| compound | symmetry | theory | n(589 nm) at 28° from c | real part of the refractive index for E ∥ b at 589 nm | n (λ = 589 nm, E at 48° to a) |
|---|---|---|---|---|---|
| monoclinic CuLi3Na2O4 | C2/m | r²SCAN shifted to the HSE06 gap | 1.68 | 2.12 | 2.19 |